Calculated properties

[scalar-relativistic PBE0] isolated neutral He–I diatomic system, lowest potential curve found, separated-atom asymptote set to zero (remark: not checked against measurements): interaction energy (1.4 Å apart) = 6.318 eV, interaction energy (1.5 Å apart) = 4.549 eV, interaction energy (1.6 Å apart) = 3.285 eV, interaction energy (1.8 Å apart) = 1.713 eV, interaction energy (2 Å apart) = 0.885 eV, interaction energy (2.2 Å apart) = 0.450 eV
[transition-state theory on rev-vdW-DF2//r2SCAN+rVV10] clean TiN(100), trimethylamine adsorbed, 1.16 nm² supercell, gas pressure 10 Pa (remark: not checked against measurements): log10 of the equilibrium fractional coverage by the intact molecule, ignoring reactions (250 °C) = -4.3
[transition-state theory on r2SCAN+rVV10] bare Ru(0001), reaction PC4H11O3* + PC4H10O3* → P2C8H19O5* + H2O* at a full inhibitor layer of butylphosphonic acid (bound by BuPO3H2 → PC4H10O3* + ½ H2; 5.7 per nm²), 1.57 nm² cell (remark: this method missed its lab check on layers' densities and losses; a lower path may exist; faster ways of decomposing weren't searched; other bonds change too; the product can fall back, so it assumes a further step that takes 1 s; the products may lie far above their lowest places): log10 of the net rate per site in s⁻¹, ignoring competing reactions (150 °C) = -11.9, log10 of the net rate per site in s⁻¹, ignoring competing reactions (250 °C) = -9.6, log10 of the net rate per site in s⁻¹, ignoring competing reactions (350 °C) = -8.0, log10 of the net rate per site in s⁻¹, ignoring competing reactions (450 °C) = -6.8
[r2SCAN-D4//ωB97X-D3(BJ)] the gas-phase dissociative electron attachment e⁻ + Hf(NCO) → Hf + NCO⁻ (remark: not checked against measurements; an atom's spin-orbit lowering may be too small): thermochemical threshold energy at 0 K = 1.87 eV
[r²SCAN] Al2 O3 in R-3c, corundum crystal structure, unconfined compression parallel to [10-10], other σ_ij = 0: true compressive stress (at 0.8% compressive strain) = 3.58 GPa, true compressive stress (at 2% compressive strain) = 9.12 GPa, true compressive stress (at 4% compressive strain) = 19.1 GPa, true compressive stress (at 6% compressive strain) = 30.1 GPa, true compressive stress (at 8% compressive strain) = 41.8 GPa, true compressive stress (at 10% compressive strain) = 54.6 GPa
[rev-vdW-DF2] substitutional Pt at a top-layer Ni site of the Ni-terminated δ-Ni2Si(100) surface, b < a < c setting (remark: this method missed its lab check on pure metals; the clean slab may be magnetic; run without spin, though it may be magnetic): substitution energy (Pt taken from solid Pt, Ni returned to ferromagnetic solid Ni) = -0.29 eV
[ωB97M-V//ωB97X-D3(BJ)] gas-phase dissociation AlH2(SiMe3)⁺ → AlH2⁺ + SiMe3 (remark: not checked against measurements): dissociation energy at 0 K = 2.00 eV
[r2SCAN+rVV10] HfO2:(Ca,Mo) in the polar Pca2₁ phase, on 6.25% and 6.25% of cation sites respectively, unstressed, one Hf28Ca2Mo2O64 SQS, uniform polarization inversion, SA-type oxygen displacement across the cation planes, Pbcm structure on the path: volume per cation site (at the transition state) = 32.53 Å³, theoretical band gap (at the transition state) = 2.14 eV
[r2SCAN+rVV10] Si(111) with one Br bonded to every outermost Si atom, etch step (*Si)3SiBr + H(g) → Si-H-Si, with the radical bridging the two atoms whose bond has parted (H• breaking the Si-Si back bond), 1.15 nm² surface cell (remark: not checked against measurements; its electronic state is in doubt): reaction energy (from the separated reactants to the product) = -0.58 eV
[LDA] polar orthorhombic (Pca21) ZrO2 with In on 3.12% of the cation sites and Nb on 3.12% of the cation sites, stress-free, one quasi-random Zr30InNbO64 cell, uniform polarization reversal through the tetragonal structure (remark: the same calculation in r2SCAN+rVV10 missed its lab check; real films switch at far lower fields): intrinsic coercive field from the path's steepest slope (forward) = 10.7 MV/cm, intrinsic coercive field from the path's steepest slope (backward) = 10.9 MV/cm
[PBEsol] polar orthorhombic (Pca21) ZrO2 with Zn on 3.12% of the cation sites and compensating vacancies on 1.56% of the O sites, (111) film, +2% biaxial strain, one Zr31ZnO63 SQS (remark: not checked against measurements): lattice constant a = 5.304 Å, lattice constant b = 5.090 Å, lattice constant c = 5.109 Å
[B3LYP-D4/C-PCM with no outer waters] aqueous [Hf(HPO4)(H2O)6]²⁺, dodecahedral, singlet, ligand bound by 2 phosphoryl O, protonated at phosphoryl O; ligand, in any protonation state: phosphate: highest harmonic wavenumber = 3807 cm-1
[TASK on r2SCAN geometries] Nb-doped InGaZnO4 (R3m, 11.1% of Zn sites substituted, 1.4×10²¹ cm⁻³), Ga and Zn ordered into separate layers, periodic impurities in the neutral charge state, lattice vectors from r2SCAN before doping, SOC off (remark: not checked against measurements): Fermi level above the conduction band edge (undoped host with as many electrons in rigid bands) = 1.249 eV, density of states at the Fermi level (undoped host with as many electrons in rigid bands) = 2.1e+21 per eV per cm³
[HSE06] wurtzite InN in P63mc: distance from N to In (the 4 nearest In) = 2.16 Å, stretching force constant between N and In (the 4 nearest In) = 6.9 eV/Å²
[r2SCAN+rVV10] CH2/H/Si0.5Ge0.5(100)-(2×1) with 1 ML H, i.e. one H per surface dimer atom, coverage 0.82 per nm², reacted: CH3 (with H from the surface, on Si) (remark: not checked against measurements; one random arrangement of the alloy; other products may be lower): reactive adsorption energy from the gas (negative if exothermic) = -4.78 eV
[r²SCAN] 4H-SiC in P63mc, interstitial Mn (remark: a lower state may be missing): local moment on the Mn atom (charge -1, in its PAW sphere) = 1.37 μB
[LDA] polar orthorhombic (Pca21) ZrO2 with Ge on 6.25% of the cation sites, clamped to the polar phase's (001) plane at -2% biaxial strain, in its own lowest orientation, one quasi-random Zr30Ge2O64 cell (remark: not checked against measurements): energy relative to the polar Pca21 film = -14.2 meV per formula unit
[HSE06] CuAu-I ordered In0.5Ga0.5As, Nb replacing Ga, spin-polarized, total moment 1 μB at charge state +1 and 2 μB at charge state 0 (remark: such energies were too low in their lab check): vertical emission energy if radiative (electron capture at charge +1) = 0.12 eV, vertical photoionization energy (electron release from charge 0) = 0.36 eV, vertical emission energy if radiative (hole capture at charge 0) = 0.27 eV, vertical photoionization energy (hole release from charge +1) = 0.51 eV
[rev-vdW-DF2] reaction Mo(N(CH3)2)3* → Mo(N(CH3)2)2* + N(CH3)2* on Si-terminated hexagonal MoSi2(10-11) (remark: this method missed its lab check; the saddle has no imaginary mode on a rigid slab): activation barrier from the adsorbed reactant = 0.07 eV
[RPBE//r2SCAN+rVV10] hydroxylated β-Ga2O3(010) slab with terminal and bridging OH densities of 5.8 and 5.8 nm⁻², respectively, plus 1.5 adsorbed HF per nm², 1.37 nm² surface cell: shift of the vacuum level from the unmodified surface (against the potential deep in the slab) = 0.26 eV
[harmonic transition-state theory on optB88-vdW//rev-vdW-DF2] reaction Rh(acac)3* → Rh(acac)2* + acac* on Si-terminated MnP-type RhSi(011) (axes b < a < c) precovered with 2.5 N(CH3)2 per nm², 1.58 nm² cell, acac: acetylacetonate (remark: the same calculation in rev-vdW-DF2 missed its lab check on clean surfaces' barriers; a lower path may have been missed; any barrier to entering the layer is left out; may be too fast, as any rise to the separated fragments isn't counted): log10 of the reaction probability per collision from the gas (300 °C, if the layer doesn't block it) = -6.1
[PBE0-D3(BJ)] gaseous ZnH(tBu): Zn-H distance (centre to ligand) = 1.532 Å, Zn-C distance (centre to ligand) = 1.963 Å, intrinsic atomic orbital charge on the central Zn = 1.06 e, Bader charge on the central Zn = 0.76 e
[r²SCAN] monoclinic ZrO2, complex formed by Si replacing Zr and Ti replacing Zr, charge 0, C1 symmetry, local vibrational mode: the highest of 3, mainly a stretch of O-Si (remark: the structure may be metastable in r2SCAN): share of the mode's kinetic energy (on an O 1.64 Å from the defect's Si) = 0.45, share of the mode's kinetic energy (on the defect's Si) = 0.36, share of the mode's kinetic energy (on an O 1.66 Å from the defect's Si, the higher in share of 2 such) = 0.10, share of the mode's kinetic energy (on an O 1.66 Å from the defect's Si, the lower in share of 2 such) = 0.02
[PBE0-D3(BJ)//ωB97X-D3(BJ)] gas-phase ion-pair dissociation e⁻ + CoO(OH)2 → Co(OH)2⁺ + O⁻ + e⁻ (remark: not checked against measurements): thermochemical threshold energy at 0 K = 10.09 eV
[ωB97X-D3(BJ)] the gas-phase reaction Hf(CH3O)3Cp + B(OH)(OSiH3)2 → Hf(OB(OSiH3)2)(CH3O)2Cp + CH3OH, second reactant: a molecular model of boron's hydroxyl; surface modeled: silica: reaction entropy at 298 K and 1 bar = -35.3 J/(mol K), zero-point contribution to the reaction enthalpy = 0.0 kJ/mol
[r2SCAN on HSE06 geometries] MgO in Fm-3m, vacancy of O, charge +1, spin 1/2, about Oh symmetry, nucleus: O with 6 Mg at 2.08 to 2.14 Å, 2.08 Å from the atom with the most spin, mean of 12 alike: quadrupole coupling eQVzz/h of ¹⁷O = -0.60 MHz, net spin on the atom (in its Voronoi cell) = 0.020 electrons
[HSE06 on r2SCAN geometries] amorphous InGaZnO4 cooled from the melt at 3 K/ps, O atom (bonded to 1 In, 1 Ga and 1 Zn at 1.86 to 2.08 Å), undefected host, quenched structure no. 3 (remark: such values missed their lab check; a learned potential made the glass): quadrupole coupling C_Q of ¹⁷O = 4.53 MHz
[r²SCAN] Al3 N4 Y1 in Cm, Cl replacing N, ordered alloy, Wyckoff position 2a, coordinated by 4 Al at an average distance of 2.02 Å: Bader charge of the Cl atom (defect charge +2) = -0.95 e
[ωB97M-V without VV10//ωB97X-D3(BJ)] gaseous WO(NMe2), name: (dimethylamido)oxotungsten (remark: not checked against measurements): mean static electronic polarizability = 12.5 Å³
[rev-vdW-DF2] Cl in place of one Ni atom 4.2 Å below the Al/Ni-terminated NiAl(110) surface: height of Cl above the clean surface's top atoms = -4.13 Å, displacement of Cl from the lattice site = 0.03 Å, distance from Cl to the nearest Al = 2.56 Å, distance from Cl to the nearest Ni = 2.96 Å, Bader charge of Cl = -1.16 e, largest displacement of a host atom = 0.20 Å
[a collision-limit estimate on CCSD(T)//PBE0-D3(BJ)] gas-phase reaction WCp(CO)2(NO) → WCp(CO)2 + NO (remark: not checked against measurements; a ground state's spin is unsure): log10 of an upper bound on the high-pressure rate constant in s⁻¹ (200 °C) = -25.0, log10 of an upper bound on the high-pressure rate constant in s⁻¹ (300 °C) = -17.2, log10 of an upper bound on the high-pressure rate constant in s⁻¹ (400 °C) = -11.7
[PBEsol] Mo in Im-3m, solute Sn on the (110) surface, unreconstructed, with the step along [1-11], on the vicinal (5 4 -1) surface with terraces 11.5 Å wide, one Sn per 8.1 Å of step, with Sn attached to the step as an adatom (remark: converged only to about 0.04 eV): change in the work function from the clean surface's = 0.06 eV